Simulation summary

Cs1 O8 S2 Sb1 in P-3 by r2SCAN → ¹²¹Sb quadrupole coupling constant 0.44 mm/s